formula & theory & remark & length of the Nb-C bond to the dissociating ligand before dissociation [Å] & total WMBO to the leaving ligand & relaxed bond stiffness (inverse compliance) of the bond being cleaved [N/m] & q$_{Bader}$(leaving ligand) in the reactant [e] & electronic bond dissociation energy without fragment relaxation [kJ mol⁻¹] \\
\hline
the gas-phase reaction Nb(O)Me3 → Nb(O)Me2 + Me & PBE0-D3(BJ) & a structure keeps a stray imaginary mode & 2.152 & 0.88 & 210 & -0.46 & 348 \\
the gas-phase reaction Nb(nPr)Cl4 → NbCl4 + nPr & PBE0-D3(BJ) & - & 2.152 & 0.90 & 172 & -0.23 & 263 \\
gas-phase reaction NbMeF4 → NbF4 + Me & PBE0-D3(BJ) & - & 2.125 & 0.95 & 220 & -0.30 & 316 \\
gas-phase reaction NbMe5 → NbMe4 + Me & PBE0-D3(BJ) & - & 2.163 & 0.90 & 179 & -0.42 & 293 \\